Crystal  Space group  Case  expt.  Theory  Remark  Result
monoclinic Nb2O7Ti  -  (001)-oriented surface, on: cation  -  r2SCAN+U  -  Ead of H2O on a metal(loid) cation -0.63 eV; Ead of NH3 on a metal(loid) cation -0.83 eV; ΔΔE_ads(H2O − NH3) at a metal/metalloid ion site 0.20 eV
Co8Ge  C2/m, No. 12  -  -  DFT-r2SCAN  -  volume per atom 11.2 Å³ per atom
Ba4SrH4(CN2)3  P4/mbm, No. 127  -  -  DFT-r2SCAN  -  bulk modulus B0 50 GPa
AgAl4Ga7Ti4  Pmmm, No. 47  -  -  DFT-r2SCAN  -  magnetic moment per atom 0.00 Bohr magnetons per atom
MgS  F-43m, No. 216  -  MgS (rock salt, Fm-3m): formation enthalpy = -346 kJ/mol, or -1.79 eV/atom  r2SCAN+rVV10  -  heat of formation -1.64 eV per atom
In3LaO9Y2  Pnma, No. 62  -  -  DFT-HSE06  -  calculated direct band gap 4.28 eV; mass per unit volume 6.74 g/cm^3; energy relative to the most stable decomposition products 45 meV/atom
CuSe7SiY3  P63, No. 173  -  -  DFT-HSE06  -  heat of formation -1.52 eV per atom
H2O4Te  P21/c, No. 14  -  -  r2SCAN+D4  -  calculated bandgap energy 2.74 eV
NaTe2Y  R-3m, No. 166  -  -  r2SCAN+rVV10  -  bulk modulus B0 34 GPa
NaLi2In3Rh4F24  R-3  -  -  DFT-r2SCAN  -  heat of formation -2.37 eV per atom
Ge2S3Se  P42/nmc, No. 137  -  -  r2SCAN+rVV10  -  mass per unit volume 3.72 g/cm^3; energy relative to the most stable decomposition products 21 meV/atom; cohesive energy 3.70 eV per atom
GaRh2Ti  C2/m, No. 12  -  -  DFT-r2SCAN  -  bulk modulus B0 213 GPa
Cs3I6Y  P21/c, No. 14  -  -  PBE0  -  calculated direct band gap 5.38 eV; mass per unit volume 3.77 g/cm^3; energy relative to the most stable decomposition products 10 meV/atom
O2ScTl  R-3m, No. 166  -  -  DFT-HSE06  -  calculated direct band gap 1.75 eV; calculated band gap with SOC 1.32 eV
Ir2Ta  Pnma, No. 62  nonmagnetic calculation  -  DFT-r2SCAN  -  calculated bandgap energy 0.00 eV
AsAuNa2  Cmcm, No. 63  (110)-oriented surface  -  DFT-r2SCAN  -  E_surf 0.42 J/m2
GeMg3N  Pm-3m, No. 221  -  -  DFT-r2SCAN  the magnetic order is undecided  magnetic moment per atom 0.04 Bohr magnetons per atom
Ga6K22Te7  Fm-3m, No. 225  -  -  DFT-r2SCAN  -  mass per unit volume 2.56 g/cm^3; energy relative to the most stable decomposition products 140 meV/atom; cohesive energy 2.14 eV per atom; Fermi-level density of states 0.27 per eV per atom
Ag2RbSe4Ta  I222, No. 23  -  -  r2SCAN+rVV10  -  heat of formation -0.69 eV per atom
IPS2Zn4  I-42m, No. 121  -  -  DFT-r2SCAN  -  volume per atom 22.2 Å³ per atom
La2Cu9Ti8Ru4O36  Immm  -  -  DFT-r2SCAN  -  bulk modulus B0 226 GPa
AuScO2  R-3m  -  -  DFT-HSE06  -  magnetic moment per atom 0.00 Bohr magnetons per atom
Ac2NTe  P4/nmm  (102) surface  -  DFT-PBEsol  -  E_surf 0.62 J/m2
Al3Pd12Ta  P4/mmm, No. 123  -  -  DFT-r2SCAN  -  mean energy for a set of vacant lattice sites 1.18 eV
La2Mo3S12  P-421m, No. 113  (201)-oriented surface  -  DFT-r2SCAN  perhaps lowered by a distortion  E_surf 0.20 J/m2
BiKTe2  Fd-3m, No. 227  -  -  DFT-HSE06  -  calculated direct band gap 1.90 eV; calculated band gap with SOC 0.94 eV
Ag3Ge4KS12Si3  P-43n, No. 218  neutral Ge vacancy  -  r2SCAN+rVV10  -  change in net magnetic moment per vacancy 2 μB
BGeLi3O5  Pna21, No. 33  -  -  DFT-r2SCAN  -  heat of formation -2.26 eV per atom
BiRhO3  Cmcm  -  -  DFT-r2SCAN  -  modulus of rigidity 65 GPa; Young modulus 171 GPa
N2PoZr2  P21/m, No. 11  -  -  r2SCAN+rVV10  -  energy relative to the most stable decomposition products 48 meV/atom
AuFe5Mn2N7  R3m, No. 160  -  -  DFT-r2SCAN  the magnetic order is undecided  maximum local magnetic moment 3.16 μB; magnetisation μ0M 0.70 T; magnitude of the spin polarization at the Fermi level 12 %; energy change from FM to the most stable non-FM ordering -0.6 meV per magnetic atom
GeMn2O6  P42/mnm, No. 136  -  -  r2SCAN+U  -  magnetic moment per atom 0.00 Bohr magnetons per atom